When the Ta_Ti substitutional defect at the (131) twin boundary in C54-type TiSi2 (in place of one titanium atom 1.0 Å off the boundary plane, one impurity atom per 0.73 nm², indexed with a < b < c) is calculated with DFT (r2SCAN) (remark: not checked against measurements), the segregation energy from a substitutional site in bulk TiSi2 (negative if bound) is 0.26 eV. We ran RPBE on Ni replacing Ti at the coherent interface between C54-TiSi2(001) and O-terminated α-quartz SiO2(0001) (one solute atom per 0.59 nm², matched at 1:1 surface cells, rotated by 0.1°, SiO2 strained by -2.9% and -3.4%, with a the shortest axis and c the longest) (remark: not checked against measurements; an idealized interface, with no sites tried inside the SiO2) and found that its segregation energy from a substitutional site in bulk TiSi2 (negative if bound) (most stable site) is -1.24 eV.